DFT results

formula	symmetry	case	functional	remark	ionization potential (IP) [eV]
BaSiF6	R-3m	(11-20) surface	DFT (r2SCAN)	-	9.11
HoICl2	C2/m, #12	(001) facet	r2SCAN+rVV10	4f levels left out	7.35